Computed values

According to ωB97M-V/SMD//B3LYP-D4 with no outer waters, the formation of [Ru(C6H18N4)(H2O)2]³⁺ from [Ru(H2O)6]³⁺ and C6H18N4 in aqueous solution with release of 4 H2O (ligand, in any protonation state: triethylenetetramine) (remark: this method missed its lab check; the method's mean absolute error on like measurements is 9.3 log units) has a log K for binding at 25 °C of 54.8 and a Δ_rG⦵(25 °C) of -312.9 kJ/mol.
According to r2SCAN-D4/SMD//B3LYP-D4 with 12 explicit outer waters, the aqueous equilibrium [Ce(H2O)9]⁴⁺ + C2H6O7P2²⁻ ⇌ [Ce(C2H6O7P2)(H2O)7]²⁺ + 2 H2O (ligand, in any protonation state: 1-hydroxyethane-1,1-diphosphonate) (remark: the same calculation in ωB97M-V/SMD missed its lab check; the method's mean absolute error on like measurements is 2.9 log units) has a log K for binding at 25 °C of 13.8.
At the ωB97M-V/SMD//B3LYP-D4 with no outer waters level, the aqueous equilibrium [Bi(CH3N5)(OH)(H2O)5]²⁺ + CH2N5⁻ ⇌ [Bi(CH3N5)2(OH)2(H2O)]⁺ + 3 H2O (ligand, in any protonation state: 5-aminotetrazolate) (remark: this method missed its lab check; the method's mean absolute error on like measurements is 9.3 log units) shows a log K for binding at 25 °C of 8.3 and a Δ_rG⦵(25 °C) of -47.3 kJ/mol.
At the r2SCAN-D4/SMD//B3LYP-D4 with no outer waters level, the equilibrium between [V(H2O)6]³⁺ + C2H4O7P2⁴⁻ and [V(C2H5O7P2)(OH)(H2O)3]⁻ + 2 H2O in water (ligand, in any protonation state: 1-hydroxyethane-1,1-diphosphonate) (remark: the same calculation in ωB97M-V/SMD missed its lab check; the method's mean absolute error on like measurements is 10.1 log units) shows a log K for binding at 25 °C of 54.7.
According to DLPNO-CCSD(T)/CBS//B3LYP-D4 plus ωB97M-V/SMD solvation with no outer waters, the aqueous equilibrium [HfF4(H2O)4] + F⁻ ⇌ [HfF5(H2O)2]⁻ + 2 H2O (remark: the same calculation in ωB97M-V/SMD missed its lab check; the method's mean absolute error on like measurements is 9.5 log units) has a log K for binding at 25 °C of 22.3.
At the ωB97M-V/SMD//B3LYP-D4 with 12 explicit outer waters level, the aqueous equilibrium [RuBr(H2O)5]²⁺ + Br⁻ ⇌ [RuBr2(H2O)4]⁺ + H2O (remark: this method missed its lab check; the method's mean absolute error on like measurements is 2.5 log units) shows a log K for binding at 25 °C of 0.3 and a Δ_rG⦵(25 °C) of -1.5 kJ/mol.
According to PBE0-D3(BJ)/SMD//B3LYP-D4 with no outer waters, the complexation equilibrium [Ga(C2H4NO2)2(H2O)2]⁺ + C2H4NO2⁻ ⇄ [Ga(C2H4NO2)3] + 2 H2O in water (ligand, in any protonation state: glycinate) (remark: the same calculation in ωB97M-V/SMD missed its lab check; the method's mean absolute error on like measurements is 10.0 log units) has a log K for binding at 25 °C of 17.6.
At the PBE0-D3(BJ)/SMD//B3LYP-D4 with 12 explicit outer waters level, the aqueous-phase ligand exchange [Cr(CH3N5)(OH)(H2O)4]²⁺ + CH2N5⁻ → [Cr(CH3N5)2(OH)2(H2O)2]⁺ + H2O (ligand, in any protonation state: 5-aminotetrazolate) (remark: the same calculation in ωB97M-V/SMD missed its lab check; the method's mean absolute error on like measurements is 3.3 log units) shows a log K for binding at 25 °C of 4.6.
According to ωB97M-V/SMD//B3LYP-D4 with no outer waters, [Ni(C3H4N2)2(H2O)4]²⁺ + C3H4N2 ⇌ [Ni(C3H4N2)3(H2O)3]²⁺ + H2O in water (ligand, in any protonation state: imidazole) (remark: this method missed its lab check; the method's mean absolute error on like measurements is 9.3 log units) has a log K for binding at 25 °C of 2.2 and a Δ_rG⦵(25 °C) of -12.7 kJ/mol.
According to LC-ωPBE-D3(BJ)/SMD//B3LYP-D4 with no outer waters, the aqueous equilibrium [Fe(CN)2(H2O)4]⁺ + CN⁻ ⇌ [Fe(CN)3(H2O)3] + H2O (ligand, in any protonation state: cyanide) (remark: the same calculation in ωB97M-V/SMD missed its lab check; the method's mean absolute error on like measurements is 10.4 log units) has a log K for binding at 25 °C of 20.7.
At the LC-ωPBE-D3(BJ)/SMD//B3LYP-D4 with no outer waters level, the complexation equilibrium [Ru(C2H4NO2)(H2O)4]⁺ + C2H4NO2⁻ ⇄ [Ru(C2H4NO2)2(H2O)2] + 2 H2O in water (ligand, in any protonation state: glycinate) (remark: the same calculation in ωB97M-V/SMD missed its lab check; the method's mean absolute error on like measurements is 10.4 log units) shows a log K for binding at 25 °C of 16.3.
According to ωB97M-V/SMD//B3LYP-D4 with 12 explicit outer waters, the aqueous ligand exchange [Mo(H2O)6]³⁺ + C2O4²⁻ → [Mo(C2O4)(H2O)4]⁺ + 2 H2O (ligand, in any protonation state: oxalate) (remark: this method missed its lab check; the method's mean absolute error on like measurements is 2.5 log units) has a log K for binding at 25 °C of 11.0 and a Δ_rG⦵(25 °C) of -62.6 kJ/mol.
According to ωB97M-V/C-PCM//B3LYP-D4 with no outer waters, the aqueous equilibrium [Pb(SO4)(H2O)3] + SO4²⁻ ⇌ [Pb(SO4)2(H2O)3]²⁻ (ligand, in any protonation state: sulfate) (remark: the same calculation in ωB97M-V/SMD missed its lab check) has a log K for binding at 25 °C of 12.1.
According to r2SCAN-D4/SMD//B3LYP-D4 with no outer waters, the aqueous equilibrium [Cr(C2H3N3)(H2O)5]³⁺ + C2H3N3 ⇌ [Cr(C2H3N3)2(H2O)4]³⁺ + H2O (ligand, in any protonation state: 1,2,4-triazole) (remark: the same calculation in ωB97M-V/SMD missed its lab check; the method's mean absolute error on like measurements is 10.1 log units) has a log K for binding at 25 °C of 4.0.
According to LC-ωPBE-D3(BJ)/SMD//B3LYP-D4 with no outer waters, the reaction [Pt(C2H3O2)(H2O)3]⁺ + C2H3O2⁻ ⇌ [Pt(C2H3O2)2(H2O)2] + H2O in water (ligand, in any protonation state: acetate) (remark: the same calculation in ωB97M-V/SMD missed its lab check; the method's mean absolute error on like measurements is 10.4 log units) has a log K for binding at 25 °C of 11.8.
At the ωB97M-V/C-PCM//B3LYP-D4 with no outer waters level, complex formation in aqueous solution according to [Ag(C3H4N2)(H2O)2]⁺ + C3H4N2 ⇄ [Ag(C3H4N2)2]⁺ + 2 H2O (ligand, in any protonation state: imidazole) (remark: the same calculation in ωB97M-V/SMD missed its lab check) shows a log K for binding at 25 °C of 7.3.